Simulation summary

Compound; System; Theory; Remark; Result
amorphous Si3N4, surface groups: 4.3 NH2/nm² + 4.3 NH/nm²; reaction N-H* + TiBr4 → N-TiBr3* + HBr, in-plane cell area 1.16 nm², pressure of the gas 10 Pa; transition-state theory on ωB97M-V//r2SCAN+rVV10; "r2SCAN+rVV10 missed its lab check on sticking probabilities; its edge-sharing tetrahedra may be unusually reactive; one patch of a glass that a learned potential made; the saddle may be that of another motion; the slab has a lower form"; decadic logarithm of the reaction probability per incident molecule at 250 °C -0.5
the gas-phase ligand exchange Nb(CH3)3Cl2 + SiH2Cl2 → Nb(CH3)2Cl3 + SiH2ClCH3; -; transition-state theory with Eckart tunneling on ωB97M-V//ωB97X-D3(BJ); not checked against measurements; "log10 of the per-collision reaction probability at 100 °C in the high-pressure limit -26.5; log10 of the per-collision reaction probability at 200 °C in the high-pressure limit -22.2; log10 of the per-collision reaction probability at 300 °C in the high-pressure limit -19.3; log10 of the per-collision reaction probability at 400 °C in the high-pressure limit -17.3"
a-SiO2 with a surface OH coverage of 4.1 per nm²; "reaction Ru(PhEt)(Et-chd) → Ru(PhEt)* + Et-chd (Ru(PhEt)(Et-chd) = (1-ethyl-1,4-cyclohexadiene)(ethylbenzene)ruthenium) at a full inhibitor layer of acetic acid (bound by AcOH + OH* → C2H3O2* + H2O; 3.4 per nm²), less one molecule per cell,, in-plane cell area 1.45 nm², pressure of the gas 10 Pa"; transition-state theory on rev-vdW-DF2//r2SCAN+rVV10; "not checked against measurements; from a constrained structure, not a true saddle; one patch of a glass that a learned potential made; the constraint may raise the top; the slab has a lower form; the true top may be higher; with estimated vibrations"; decadic logarithm of the reaction probability per incident molecule at 250 °C -25.2
hydroxylated m-ZrO2(-111) with 4.5 × 10¹⁴ bridging OH/cm²; "reaction O-H* + Zr(NMe2)4 → O-Zr(NMe2)3* + HNMe2 (Zr(NMe2)4 = tetrakis(dimethylamido)zirconium) at a full inhibitor layer of (dimethylamino)trimethylsilane (bound by SiMe3(NMe2) + H* → SiC3H9* + C2H7N; 3.0 per nm²), in-plane cell area 1.33 nm², pressure of the gas 10 Pa"; transition-state theory on rev-vdW-DF2//r2SCAN+rVV10; "not checked against measurements; a higher saddle may lie on the way; no saddle was found; the products lie above the transition state; with estimated vibrations"; decadic logarithm of the reaction probability per incident molecule at 250 °C -42.8
silylation channel of the gas-phase HfCl4 + SiHCl3 reaction leading to Hf(SiCl3)Cl3 + HCl; -; transition-state theory with Eckart tunneling on ωB97M-V//ωB97X-D3(BJ); not checked against measurements; "log10 of the per-collision reaction probability at 100 °C in the high-pressure limit -32.9; log10 of the per-collision reaction probability at 200 °C in the high-pressure limit -27.0; log10 of the per-collision reaction probability at 300 °C in the high-pressure limit -23.1; log10 of the per-collision reaction probability at 400 °C in the high-pressure limit -20.4"
bare W(110); reaction HfCp2Cl2 → Hf(C5H5)2Cl* + Cl* (HfCp2Cl2 = dichlorobis(cyclopentadienyl)hafnium), 1.13 nm² cell, gas at 10 Pa; transition-state theory on optB88-vdW//r2SCAN+rVV10; "r2SCAN+rVV10 missed its lab check on sticking probabilities; an upper limit; no saddle was found"; decadic logarithm of the reaction probability per incident molecule at 250 °C 0.0
clean TiN(100) surface; "reaction Hf(NMe2)4 → C8H23HfN4* + H* (by C-H scission, on the surface's metal atoms; Hf(NMe2)4 = tetrakis(dimethylamido)hafnium) at a full inhibitor layer of butanethiol (bound by BuSH → C4H9S* + ½ H2; 5.6 per nm²), in-plane cell area 1.78 nm², pressure of the gas 10 Pa"; transition-state theory on r2SCAN+rVV10; "not checked against measurements; from a constrained structure, not a true saddle; the inhibitors move aside, over an unknown barrier; the reference layer relaxed to a lower form; with estimated vibrations"; decadic logarithm of the reaction probability per incident molecule at 250 °C -58.7
a-HfO2 with a surface OH coverage of 6.7 per nm²; "reaction O-[C4H12NSi]* + HfCp(OMe)3 → O-Hf(C5H5)(OMe)2* + [C4H12NSi]OMe (HfCp(OMe)3 = (cyclopentadienyl)trimethoxohafnium) at a full inhibitor layer of bis(dimethylamino)dimethylsilane (bound by SiMe2(NMe2)2 + H* → SiC4H12N* + C2H7N; 1.7 per nm²), in-plane cell area 1.19 nm², pressure of the gas 10 Pa"; transition-state theory on r2SCAN+rVV10; "not checked against measurements; no saddle was found; one patch of a glass that a learned potential made; the products lie above the transition state; with estimated vibrations"; decadic logarithm of the reaction probability per incident molecule at 250 °C -11.2
Mo(N(CH3)2)4 + SiH4 → Mo(N(CH3)2)3(SiH3) + HN(CH3)2 (silylation, gas phase); -; transition-state theory with Eckart tunneling on ωB97M-V//ωB97X-D3(BJ) (ωB97X-V for some structures); "not checked against measurements; needs a change of spin, so may be far slower"; "high-pressure-limit log₁₀(reaction efficiency per collision) on the singlet PES at 100 °C -20.9; high-pressure-limit log₁₀(reaction efficiency per collision) on the singlet PES at 200 °C -17.5; high-pressure-limit log₁₀(reaction efficiency per collision) on the singlet PES at 300 °C -15.1; high-pressure-limit log₁₀(reaction efficiency per collision) on the singlet PES at 400 °C -13.4"
gas-phase oxidative addition Ru(C2H5)Cp(CO) + Si2H6 → Ru(C2H5)(SiH3)2Cp(CO); -; transition-state theory with Eckart tunneling on ωB97M-V//ωB97X-D3(BJ); "this method missed its lab check on rates; may be far slower at low pressure"; "log10 of the per-collision reaction probability at 100 °C in the high-pressure limit -12.0; log10 of the per-collision reaction probability at 200 °C in the high-pressure limit -10.6; log10 of the per-collision reaction probability at 300 °C in the high-pressure limit -9.7; log10 of the per-collision reaction probability at 400 °C in the high-pressure limit -9.0"
gas-phase reaction HfCl4 + HOSiH2OSiH2OH → Hf(OSiH2OSiH2OH)Cl3 + HCl; "second reactant: a molecular model of a pair of neighbouring silanols; surface modeled: silica"; transition-state theory with Eckart tunneling on ωB97M-V//ωB97X-D3(BJ); "not checked against measurements; a proton relay through the neighboring OH wasn't searched, and can be far lower; another of the model's groups binds in the highest saddle, which may lie too low; overstated, as the saddle lies below the reactants"; "log10 of the per-collision reaction probability at 100 °C in the high-pressure limit 0.0; log10 of the per-collision reaction probability at 200 °C in the high-pressure limit -0.2; log10 of the per-collision reaction probability at 300 °C in the high-pressure limit -1.0; log10 of the per-collision reaction probability at 400 °C in the high-pressure limit -1.8"
bare ruthenium(0001); "reaction Ru(dmbd)(CO)3 → Ru(dmbd)(CO)2* + CO* (Ru(dmbd)(CO)3 = tricarbonyl(2,3-dimethylbutadiene)ruthenium) at a full inhibitor layer of aniline (bound by aniline → C6H6N* + ½ H2; 1.9 per nm²), less one molecule per cell,, in-plane cell area 1.57 nm², pressure of the gas 10 Pa"; transition-state theory on optB88-vdW//r2SCAN+rVV10; "not checked against measurements; an upper limit; with estimated vibrations"; decadic logarithm of the reaction probability per incident molecule at 250 °C 0.0
gas-phase proton-transfer reaction SiH2I2 + HCOOH → SiHI2OCHO + H2; -; transition-state theory with Eckart tunneling on ωB97M-V//ωB97X-D3(BJ); this method missed its lab check on rates; "log10 of the per-collision reaction probability at 100 °C in the high-pressure limit -18.3; log10 of the per-collision reaction probability at 200 °C in the high-pressure limit -15.7; log10 of the per-collision reaction probability at 300 °C in the high-pressure limit -14.0; log10 of the per-collision reaction probability at 400 °C in the high-pressure limit -12.8"
gas-phase reaction Hf(CH3)2Cp2 + Si(OH)(NH2)3 → Hf(OSi(NH2)3)(CH3)Cp2 + CH4; "second reactant: a molecular model of a silanol on nitride; surface modeled: silicon nitride"; transition-state theory with Eckart tunneling on ωB97M-V//ωB97X-D3(BJ); not checked against measurements; "log10 of the per-collision reaction probability at 100 °C in the high-pressure limit -9.6; log10 of the per-collision reaction probability at 200 °C in the high-pressure limit -9.3; log10 of the per-collision reaction probability at 300 °C in the high-pressure limit -9.2; log10 of the per-collision reaction probability at 400 °C in the high-pressure limit -9.0"
a-Al2O3 with a surface OH coverage of 7.2 per nm²; "reaction [C4H10O3P]* + Mo(PhEt)2 → [C4H10O3P]Mo(PhEt)* + PhEt (Mo(PhEt)2 = bis(ethylbenzene)molybdenum) at a full inhibitor layer of butylphosphonic acid (bound by BuPO3H2 + OH* → PC4H10O3* + H2O; 5.4 per nm²), less one molecule per cell,, in-plane cell area 1.11 nm², pressure of the gas 10 Pa"; transition-state theory on HSE06-D3(BJ)//r2SCAN+rVV10; "not checked against measurements; from a constrained structure, not a true saddle; one patch of a glass that a learned potential made; the products lie above the transition state; the reference layer relaxed to a lower form; the slab has a lower form; with estimated vibrations"; decadic logarithm of the reaction probability per incident molecule at 250 °C -23.2
gas-phase reaction CH3CH2SH + cyclo[OSiH2OSiH2OSiH2OSiH2] → CH3CH2SSiH2OSiH2OSiH2OSiH2OH; "second reactant: a molecular model of a siloxane ring of four Si; surface modeled: silica"; transition-state theory with Eckart tunneling on ωB97M-V//ωB97X-D3(BJ); not checked against measurements; "log10 of the per-collision reaction probability at 100 °C in the high-pressure limit -24.8; log10 of the per-collision reaction probability at 200 °C in the high-pressure limit -21.0; log10 of the per-collision reaction probability at 300 °C in the high-pressure limit -18.4; log10 of the per-collision reaction probability at 400 °C in the high-pressure limit -16.6"
gas-phase reaction HfCp2Cl2 + C6H5OH → Hf(OC6H5)Cp2Cl + HCl; "second reactant: a molecular model of a phenolic hydroxyl; surface modeled: an oxidised carbon mask, or a resist"; transition-state theory with Eckart tunneling on ωB97M-V//ωB97X-D3(BJ); not checked against measurements; "log10 of the per-collision reaction probability at 100 °C in the high-pressure limit -9.6; log10 of the per-collision reaction probability at 200 °C in the high-pressure limit -9.2; log10 of the per-collision reaction probability at 300 °C in the high-pressure limit -8.9; log10 of the per-collision reaction probability at 400 °C in the high-pressure limit -8.7"
exchange reaction SiCl4(g) + AlH3(g) → SiHCl3(g) + AlH2Cl(g); -; transition-state theory with Eckart tunneling on ωB97M-V//ωB97X-D3(BJ); not checked against measurements; "log10 of the per-collision reaction probability at 100 °C in the high-pressure limit -5.7; log10 of the per-collision reaction probability at 200 °C in the high-pressure limit -5.3; log10 of the per-collision reaction probability at 300 °C in the high-pressure limit -5.1; log10 of the per-collision reaction probability at 400 °C in the high-pressure limit -4.9"
gas-phase reaction Si(CH3)3(OCH3) + cyclo[NHSiH2NHSiH2] → Si(CH3)3(cyclo[NSiH2NHSiH2]) + CH3OH; "second reactant: a molecular model of a silazane ring of two Si; surface modeled: silicon nitride"; transition-state theory with Eckart tunneling on ωB97M-V//ωB97X-D3(BJ); "not checked against measurements; a structure keeps a stray imaginary mode"; "log10 of the per-collision reaction probability at 100 °C in the high-pressure limit -26.9; log10 of the per-collision reaction probability at 200 °C in the high-pressure limit -22.6; log10 of the per-collision reaction probability at 300 °C in the high-pressure limit -19.8; log10 of the per-collision reaction probability at 400 °C in the high-pressure limit -17.8"
gas-phase reaction CH3C(O)OH + SiH(OSiH3)3 → H2 + Si(OSiH3)3(OC(O)(CH3)); "second reactant: a molecular model of a hydride; surface modeled: silica"; transition-state theory with Eckart tunneling on ωB97M-V//ωB97X-D3(BJ); not checked against measurements; "log10 of the per-collision reaction probability at 100 °C in the high-pressure limit -17.5; log10 of the per-collision reaction probability at 200 °C in the high-pressure limit -15.2; log10 of the per-collision reaction probability at 300 °C in the high-pressure limit -13.6; log10 of the per-collision reaction probability at 400 °C in the high-pressure limit -12.5"
gas-phase addition pathway from OsO4 + Si2H6 to OsO2(SiH3O)2; -; transition-state theory with Eckart tunneling on ωB97M-V//ωB97X-D3(BJ); "not checked against measurements; may be far slower at low pressure"; "log10 of the per-collision reaction probability at 100 °C in the high-pressure limit -14.5; log10 of the per-collision reaction probability at 200 °C in the high-pressure limit -12.4; log10 of the per-collision reaction probability at 300 °C in the high-pressure limit -11.0; log10 of the per-collision reaction probability at 400 °C in the high-pressure limit -10.0"
OH-covered Cu2O(100) (5.6 bridging OH per nm²), a model for native Cu oxide; reaction O-H* + TiCl4 → O-TiCl3* + HCl, in-plane cell area 1.43 nm², pressure of the gas 10 Pa; transition-state theory on rev-vdW-DF2//r2SCAN+rVV10; "this method missed its lab check on sticking probabilities; with estimated vibrations"; decadic logarithm of the reaction probability per incident molecule at 250 °C -0.6
gas-phase reaction HfCpCl3 + SiH(NH2)3 → HfHCl3 + Si(NH2)3(cyclo[CHCHCHCHCH]); "second reactant: a molecular model of a hydride on nitride; surface modeled: silicon nitride"; transition-state theory with Eckart tunneling on ωB97M-V//ωB97X-D3(BJ); "not checked against measurements; another of the model's groups binds in the highest saddle, which may lie too low"; "log10 of the per-collision reaction probability at 100 °C in the high-pressure limit -26.6; log10 of the per-collision reaction probability at 200 °C in the high-pressure limit -22.6; log10 of the per-collision reaction probability at 300 °C in the high-pressure limit -20.0; log10 of the per-collision reaction probability at 400 °C in the high-pressure limit -18.2"
the gas-phase protolysis Zn(CH3)2 + HCOOH → Zn(HCOO)(CH3) + CH4; -; transition-state theory with Eckart tunneling on ωB97M-V//ωB97X-D3(BJ); this method missed its lab check on rates; "log10 of the per-collision reaction probability at 100 °C in the high-pressure limit -5.6; log10 of the per-collision reaction probability at 200 °C in the high-pressure limit -5.4; log10 of the per-collision reaction probability at 300 °C in the high-pressure limit -5.3; log10 of the per-collision reaction probability at 400 °C in the high-pressure limit -5.2"